Computed values

| Formula | Symmetry | System | Theory | ⟨d⟩ from the Ba site to its 8 NNs [Å] |
|---|---|---|---|---|
| CaBaTi₂O₆ | P4mm | on the lattice of CaPbTi2O6 | DFT (r2SCAN) | 2.746 |